Calculated properties

ωB97M-V/SMD//B3LYP-D4 run on aqueous cleavage of the Sn-O bond of Sn(OH)3-OGa(OH)2(H2O) (a cluster model of an oxide of In, Ga, Zn or Sn, such as IGZO or ITO) by HF, 3 added explicit waters, c(etchant) = 1 mol/L, via initial addition of the new group to the metal (remark: this method missed its lab check; includes the metal's uptake of water; the metal may hold too few waters; forms with a further bridge, which can be much lower, were left out) finished: electronic energy of the reactant complex relative to the separated reactants = -136.8 kJ/mol, electronic energy of the first transition state relative to the separated reactants (Sn-F forms) = -87.5 kJ/mol, electronic energy of the intermediate relative to the separated reactants (with the bond whole and a new group other than water on the metal) = -163.0 kJ/mol, electronic energy of the second transition state relative to the separated reactants (Sn-O breaks) = -115.0 kJ/mol, electronic energy of the product complex relative to the separated reactants = -148.1 kJ/mol
harmonic transition-state theory on RPBE//rev-vdW-DF2 run on the reaction RhO(MeCp)* → RhO* + (MeCp)* on Rh(211) finished: log10 of the forward rate constant in s⁻¹ (200 °C) = -0.4, log10 of the forward rate constant in s⁻¹ (300 °C) = 1.8, log10 of the forward rate constant in s⁻¹ (400 °C) = 3.4, log10 of the backward rate constant in s⁻¹ (300 °C, per site at unit coverages) = -3.0
r2SCAN+rVV10 run on ZnMe2 adsorbed on bare amorphous InGaZnO4, non-dissociative adsorption, θ = 0.86 nm⁻² (remark: one small patch, and a learned potential made the glass; at best metastable, as a reacted form is lower in r2SCAN+rVV10) finished: net Bader charge on the adsorbate = 0.17 e, vacuum level shift on adsorption = -0.54 eV
harmonic transition-state theory on optB88-vdW//rev-vdW-DF2 run on TiCl3(ads) → TiCl2(ads) + Cl(ads) on TiSi(210) (Si termination, b < c < a setting) (remark: the same calculation in rev-vdW-DF2 missed its lab check on barriers) finished: log10 of the forward rate constant in s⁻¹ (200 °C) = 5.9, log10 of the forward rate constant in s⁻¹ (300 °C) = 7.1, log10 of the forward rate constant in s⁻¹ (400 °C) = 8.0, log10 of the backward rate constant in s⁻¹ (300 °C, per site at unit coverages) = 10.3